First-principles data

[HSE06@PBE] YKS2 [#166], +3% equibiaxial strain in (0001): computed lowest direct bandgap = 4.161 eV